DFT results

crystal; system; functional; remark; result
am-InGaZnO₄; "H atom (of a hydroxyl; nearest O at 0.986 and 1.85 Å; its O has Zn at 2.04 Å (which has 5 O), Ga at 2.17 Å (6 O), In at 2.32 Å (6 O)) at interstitial H (charge +1; as a hydroxyl; nearest metals Zn at 2.2 Å, In at 2.6 Å, Ga at 2.7 Å, In at 2.8 Å and Ga at 2.9 Å)"; HSE06 on r2SCAN geometries; "such values missed their lab check, which had only other elements; a learned potential made the glass"; "C_Q (e²qQ/h) of ²H 0.231 MHz; asymmetry parameter of the nuclear quadrupole interaction 0.08"
gas-phase dissociation InMe2(NCO)⁻ → InMe(NCO) + CH3⁻; -; ωB97M-V//ωB97X-D3(BJ); not checked against measurements; energy change on dissociation at 0 K 3.63 eV
Mo((CH3)3CN)2(N(CH3)2)2 adsorbed on Mo(110) precovered with 11.4 Si per nm²; surface cell area 1.75 nm²; rev-vdW-DF2; the surface itself rearranges; "Bader charge on the adsorbate (net) -2.04 e; adsorption-induced work function change -1.29 eV; largest harmonic frequency of the adsorbed species 3083 1/cm"
bare (010) β-Ga₂O₃; "surface Ga atom (bonded to 3 O, and to O of the adsorbate; 0.2 Å below the adsorbate-free surface's top heavy atom) beside reacted acetylacetone (enol) (split into C5H7O2 (on Ga) and H (on O)), adsorbate coverage of 0.73 per nm²"; r2SCAN ΔSCF on r2SCAN+rVV10 geometries; "its lab check passed, but had no case like this; the surface is metastable, as it has a lower form; its calibration, in a metal, may not carry over; other products may be lower"; Ga 2p3/2 core-level binding energy (CLBE, from the surface's pre-adsorption vacuum level, aligned to one measured peak) 1122.98 eV
polar o-phase (Pca21) Hf₀.₅Zr₀.₅O₂ (111) layer between two grounded Rh (111) contacts; single-domain ordered-alloy slab with 6 cation planes, face-centered cubic rhodium strained to match it, abrupt contacts, P = 0 for cubic fluorite, planes indexed in the direction of P; r2SCAN+rVV10; not checked against measurements; "layer-resolved out-of-plane cation–anion polar shift (cation layer 1) 0.14 Å; layer-resolved out-of-plane cation–anion polar shift (cation layer 2) 0.18 Å; layer-resolved out-of-plane cation–anion polar shift (cation layer 3) 0.18 Å; layer-resolved out-of-plane cation–anion polar shift (cation layer 4) 0.18 Å; layer-resolved out-of-plane cation–anion polar shift (cation layer 5) 0.17 Å; layer-resolved out-of-plane cation–anion polar shift (cation layer 6) 0.23 Å"
Ni adatom on Ni/Si-terminated fluorite NiSi2(110); without surface reconstruction; PBEsol; "not checked against measurements; which defect holds an off-stoichiometry is unsure; this ideal face wouldn't be stable in equilibrium"; ΔEf^eff vs. stoichiometric bulk at 300 °C 0.97 eV
MoSe₂ (5 ML, layer sequence AbA BcB AbA BcB AbA); stacking order: bottom → top, anions: uppercase; LDA; not checked against measurements; "mean on-site electrostatic potential of layer 2 with respect to that of layer 1 (layers labeled from the bottom) -49.9 mV; mean on-site electrostatic potential of layer 3 with respect to that of layer 2 (layers labeled from the bottom) 61.4 mV; mean on-site electrostatic potential of layer 4 with respect to that of layer 3 (layers labeled from the bottom) -61.4 mV; mean on-site electrostatic potential of layer 5 with respect to that of layer 4 (layers labeled from the bottom) 49.9 mV"
AsF(g) + e⁻ → As⁻(g) + F(g); -; CCSD(T)//ωB97X-D3(BJ); not checked against measurements; Eth (thermochemical, 0 K) 3.39 eV